{"formula": "K2RbBr3", "sg": "I4/mmm", "xc": "r2SCAN+rVV10", "enthalpy of formation [eV atom⁻¹]": -1.97}
{"formula": "LiCu2TaSe4", "sg": "I-42m", "xc": "r2SCAN+rVV10", "enthalpy of formation [eV atom⁻¹]": -0.75}
{"formula": "PtNa3", "sg": "P6_3/mcm", "xc": "GGA-PBE", "enthalpy of formation [eV atom⁻¹]": -0.02}
{"formula": "Ni2LaCaSb2", "sg": "P6_3/mmc", "xc": "r²SCAN", "enthalpy of formation [eV atom⁻¹]": -0.85}